Simulation summary

1. CH2NCH* → CHNCH* + H* on the Si-terminated tetragonal MoSi2(112) surface: harmonic transition-state theory on optB88-vdW//rev-vdW-DF2 (remark: the same calculation in rev-vdW-DF2 missed its lab check on barriers; the surface itself rearranges; the barrier may be too low, as DFT didn't follow the whole path) log10 of the forward rate constant in s⁻¹ at 200 °C 0.0, log10 of the forward rate constant in s⁻¹ at 300 °C 2.3, log10 of the forward rate constant in s⁻¹ at 400 °C 3.9, log10 of the backward rate constant in site⁻¹ s⁻¹ at 300 °C and unit coverages 4.5
2. gas-phase reaction e + Ta(CF3)F4 → Ta(CF3)F3 + F⁺ + 2e: ωB97M-V//ωB97X-D3(BJ) (remark: not checked against measurements) thermodynamic threshold energy at 0 K 23.37 eV